First-principles data

r²SCAN run on orthorhombic CaZrO3 in Pnma finished: C44 = 84.7 GPa, C55 = 97.9 GPa, C66 = 96.2 GPa
r²SCAN run on orthorhombic Tb3NiSi2 in No. 62 finished: C11 = 155 GPa, C12 = 55.7 GPa, C13 = 52.3 GPa, C22 = 148 GPa, C23 = 63.8 GPa, C33 = 108 GPa
r2SCAN+rVV10 run on monoclinic Ba2MgAl2As4 in No. 12 finished: C44 = 26.0 GPa, C55 = 31.7 GPa, C66 = 26.2 GPa, C15 = -2.3 GPa, C25 = 2.5 GPa, C35 = 4.9 GPa
r2SCAN+rVV10 run on Y4Bi2TeSe in P2/m finished: C11 = 117 GPa, C12 = 34.3 GPa, C13 = 51.0 GPa, C22 = 116 GPa, C23 = 49.9 GPa, C33 = 101 GPa
r²SCAN run on tetragonal Sr2Rh3IrSn4 in No. 115 finished: C11 = 142 GPa, C12 = 75.6 GPa, C13 = 88.4 GPa, C33 = 137 GPa, C44 = 34.3 GPa, C66 = 38.1 GPa
r²SCAN run on tetragonal AgBiF4 in No. 141 finished: C11 = 110 GPa, C12 = 67.2 GPa, C13 = 64.5 GPa, C33 = 139 GPa, C44 = 22.8 GPa, C66 = 17.9 GPa
r²SCAN run on HoFeGe2 in P21/m finished: C46 = -1.4 GPa
r²SCAN run on CrB-type YSi in Cmcm finished: C11 = 171 GPa, C12 = 43.6 GPa, C13 = 67.5 GPa, C22 = 206 GPa, C23 = 25.6 GPa, C33 = 189 GPa
r²SCAN run on monoclinic MgAg8Ga2 in No. 12 finished: C11 = 130 GPa, C12 = 86.5 GPa, C13 = 58.3 GPa, C22 = 110 GPa, C23 = 88.3 GPa, C33 = 141 GPa
r²SCAN run on La3ScAl8 in P3m1 finished: C11 = 141 GPa, C12 = 40.8 GPa, C13 = 45.3 GPa, C33 = 114 GPa, C44 = 51.5 GPa, C14 = 0.0 GPa
r²SCAN run on triclinic La3CoCu in No. 2 finished: C24 = -0.3 GPa, C25 = 7.1 GPa, C26 = -4.0 GPa, C34 = 2.1 GPa, C35 = -5.1 GPa, C36 = 0.3 GPa
r²SCAN run on Sr2Zn4Ga3Sn in P-4m2 finished: C11 = 100 GPa, C12 = 24.0 GPa, C13 = 41.8 GPa, C33 = 102 GPa, C44 = 32.5 GPa, C66 = 32.0 GPa